DFT results

With HISS, we obtain for a-In-W-O (In:W = 5:1) containing an H_i defect (mean across sites) (remark: a learned potential made the glass; not checked against measurements; single trapped electrons weren't searched, and may be lower in hybrids) a charge-state transition level (+1/−1) under the CBM of -0.11 eV, an E$_{CBM}$ − ε(+1/-1), with any energy-lowering hop made in each charge state of -0.08 eV and a conduction band minimum minus the (+1/-1) transition level (hydride centers only at charge -1) of -0.45 eV.
With HSE06-D3(BJ) on r²SCAN+rVV10 geometries, we obtain for one He atom on free-standing graphene with a divacancy whose 4 rim atoms each carry one H (remark: r2SCAN+rVV10 missed its lab check on the few such cases measured; partly strain, at r2SCAN+rVV10's lattice constant) an E$_{TS}$ − E$_{sheet}$ − E$_{gas}$ for permeation of 1.98 eV and a permeation barrier from the physisorbed state of 2.01 eV.
Calculations on the band of the bend of CH bonded to two C and Ru (the 5th highest in wavenumber of 7 such; one mode per cell) at the reacting site after the step Ru(chd)(CO)3 → Ru(chd)(CO)2* + CO (chd = 1,3-cyclohexadiene) on β-Si3N4(0001) with 6.0 NH2 and 6.0 NH per nm² (1.5 nm² cell) with rev-vdW-DF2 (remark: such values missed their lab check in r2SCAN+rVV10; the product may have lower forms) yield a harmonic normal-mode frequency of 975 cm-1.
With DFT (r2SCAN), we obtain for the Li interstitial paired with a Si dopant on an As site in ZB gallium monoarsenide (charge 0, C3v symmetry, local vibrational mode: the 3rd highest of 4, shared by the defect's Si and Li, 2-fold degenerate) a mode frequency (harmonic) of 358 cm-1, a harmonic vibrational frequency (64-site supercell, single k-point) of 362 cm-1, a vibrational frequency in the harmonic approximation with lithium-6 rather than lithium-7 in the defect centre of 360 cm-1 and a harmonic frequency with the defect's ²⁸Si replaced by ³⁰Si of 350 cm-1.
With DFT (r2SCAN), we obtain for interstitial P in zinc-blende InP in F-43m (charge +1, Cs symmetry, local vibrational mode: the 6th highest of 7 found about its light atoms, mostly of atoms other than the defect's P, in a phonon gap) a proportion of the vibrational mode's kinetic energy localised on the phosphorus neighbour with the greater share among the 2 at 2.23 Å from the defect's phosphorus of 0.39, a fraction of the mode's kinetic energy on a P atom 2.23 Å from the defect P (smaller fraction of 2 such atoms) of 0.38, a fraction of the mode's kinetic energy on a nearby In atom (larger contribution of 2 such atoms) of 0.07, a modal KE fraction (nearby In, lower value of 2) of 0.06 and a KE(defect P)/KE(mode) of 0.02.
With harmonic transition-state theory on RPBE//rev-vdW-DF2, we obtain for the reaction Co(acac)2* → Co(CH3C(O)CHC(CH2)O)(acac)* + H* on Co/Si-terminated CoSi(100) precovered with 20.5 Co per nm² (1.56 nm² cell, acac: acetylacetonate) (remark: may include the slab's own magnetism; may be too fast, as any rise to the separated fragments isn't counted) a base-10 logarithm of the forward reaction rate constant in s⁻¹ at 200 °C of 5.0, a base-10 logarithm of the forward reaction rate constant in s⁻¹ at 300 °C of 6.2, a base-10 logarithm of the forward reaction rate constant in s⁻¹ at 400 °C of 7.1 and a log10 γ at 300 °C, γ = reaction probability per gas-surface collision of -13.7.
With r²SCAN+rVV10, we obtain for RuCp2 adsorbed on bare Si0.5Ge0.5(100), with buckled dimers (p(2×2)) (adsorbed without dissociation, 0.82/nm²) (remark: partly dissociated, with a bond stretched by over 18%; one random arrangement of the alloy) a vacuum-level change caused by the adsorbate of -1.38 eV.
Calculations on interstitial O atom in the vicinity of the a-ZrO$_2$/a-Al$_2$O$_3$ interface (4.3 Å into the amorphous ZrO2 from interface 1, bonded to 1 O + 2 Zr at charge +2, bonded to 3 Zr at charge -2, Fermi level at the VBM of amorphous ZrO2, against O2 molecules) with hybrid DFT (HSE06) (remark: one site in one model; its depth differs with its charge; not checked against measurements) yield an E^f (q = +1) of -0.49 eV and an E^f (q = -2) of 4.69 eV.
Calculations on monolayer H-WTe$_2$ on a polar CuInP$_2$S$_6$ monolayer (√3×√3 on 1×1 cells, rotated by 30°, the polar layer strained to fit, the polar layer's dipole towards H-WTe2, which lies on its side with the Cu) with HSE06 on r²SCAN+rVV10 geometries (remark: not checked against measurements) yield a calculated E$_g$ of 1.42 eV.
With r²SCAN+rVV10, we obtain for pyridine adsorbed on bare tetragonal SrTiO3(001), TiO2-ended (coverage 0.83 per nm², intact) (remark: the real surface's reconstruction is left out) a deformation energy of the surface of 0.14 eV, an adsorbate preparation energy of 0.03 eV, an interaction energy (E$_{int}$) of the distorted fragments, adsorbate and surface of -1.57 eV and a nonlocal dispersion contribution to the adsorption energy of -0.27 eV.
Calculations on an O atom (in C2H6GaO; bonded to H and Ga, and to Ga of the surface; donating an H bond to O) of the adsorbed product of the step O-GaEt2* + H2O → O-GaEt(OH)* + C2H6 (earlier: GaEt3 binds at O-H and loses Et as C2H6) on InGaZnO$_4$ (amorphous, 6.9 surface OH per nm²) (areal coverage of 0.86 per square nanometer) with PBEsol ΔSCF on r²SCAN+rVV10 geometries (remark: its lab check passed, but had no case like this; one small patch, and a learned potential made the glass; the surface is metastable, as it has a lower form; the product may have lower forms) yield a binding energy E$_b$ of the oxygen 1s level with respect to the vacuum level of the surface without adsorbates (calibrated to one measured line) of 536.30 eV and a XPS chemical shift of O 1s from the substrate component of 1.65 eV.
With optB88-vdW on rev-vdW-DF2 geometries, we obtain for an ordered monolayer of the sulfonic acid C10H5F17O3S (R-SO3H → RSO3* + H*, R = 1H,1H,2H,2H-perfluorodecyl, H* on a surface anion) on uncovered (10$\bar{1}$0) surface of hexagonal wurtzite-type ZnO (remark: not checked against measurements; a small difference, which magnifies errors) a reaction energy per additional molecule as coverage goes from 1.99 to 2.39 nm⁻² (negative if favourable) of -3.6 eV and a reaction energy per additional molecule as coverage goes from 2.39 to 2.98 nm⁻² (negative if favourable) of -4.8 eV.
Calculations on CH$_3$N(CH$_2$)CH$_2$* → CH$_3$NCH$_2$* + CH$_2$* on the Al/Cu-terminated θ-CuAl$_2$(101) surface with optB88-vdW//rev-vdW-DF2 (remark: the same calculation in rev-vdW-DF2 missed its lab check) yield a forward barrier E$_a$,fwd, referenced to the adsorbed reactant of 1.11 eV.
Calculations on a Hg dopant on a Mg site in magnesium monoxide in Fm$\bar{3}$m, cubic (charge -1, spin 1/2, about Oh symmetry, nucleus: O with 5 Mg at 1.93 to 2.12 Å and 1 Hg at 2.36 Å, 2.36 Å from the atom with the most spin, mean of 6 alike) with DD-PBE0 on HSE06 geometries yield an a$_{iso}$(¹⁷O) of -114 MHz, an A$_{dip}$(¹⁷O) (A∥ = A$_{iso}$ + 2A_dip) of -12.5 MHz, a ¹⁷O quadrupolar coupling constant C$_Q$ of 0.33 MHz and a Voronoi atomic spin population ρ of 0.083 electrons.
With DD-r²SCAN, we obtain for interstitial O in ordered Hf$_{0.5}$Zr$_{0.5}$O$_2$ in Pc, monoclinic (net spin moment: 0 μB for charge +2, 1 μB for charge +1, metastable defect configuration for charge +2) (remark: one charge is never the lowest (negative U); from an extrapolated curve; such values missed their lab check) a relaxation energy in charge state +2, from the equilibrium geometry of charge state +1 of 1.57 eV.
Calculations on the Fe interstitial in monoclinic hafnium(IV) oxide (most favourable atomic arrangement for each defect charge) with hybrid DFT (HSE06) (remark: the supercell may bias an open shell's anisotropy; not checked against measurements) yield a lowest principal value of the elastic dipole tensor for q = +1, E$_F$ = E$_{VBM}$ (positive = expansive) of 2.1 eV, a P$_2$ (principal elastic dipole components ordered P$_1$ ≤ P$_2$ ≤ P$_3$, positive = expansive), q = +1, E$_F$ = E$_{VBM}$ of 9.0 eV and a largest elastic dipole eigenvalue at charge +1, Fermi energy at the valence-band maximum (positive if the lattice expands) of 14.2 eV.